DFT results

With r2SCAN, we obtain for Ac3LuO6 in Cm a theoretical energy band gap of 3.88 eV.
Calculations on D019 Fe3Sn (+1.2% biaxial strain in the (0001) plane) with r2SCAN yield an out-of-plane strain ε⊥ for the (0001) orientation of -0.749 %.
Calculations on C3GeSi in R-3m with rev-vdW-DF2 yield a formation energy of 0.47 eV atom⁻¹.
Calculations on Hg4MgS5SeZn in Cm with PET-OMAD-S (machine-learned potential) yield a S-wave velocity of the polycrystalline material of 1.610 km/s and a Debye characteristic temperature from elastic data of 186.8 K.
Calculations on C2Ca in P42/mnm with BEEF-vdW yield a frequency of the lowest Γ-point optical mode (negative values denote imaginary frequencies) of -68.86 1/cm.
With PBEsol, we obtain for CuTe2Y in P3m1 (remark: without LO-TO splitting) a highest optical phonon frequency at Γ of 184 1/cm.
Calculations on Al4As4GaInP2 in Cm (+2% biaxial strain in the (100) plane) with PET-MAD-S 1.6+D3(BJ) (machine-learned potential) yield a mean atomic volume of 23.2 Å^3/atom.
Calculations on CsF4KO2W in Cm with r2SCAN yield a static dielectric constant of 8.4.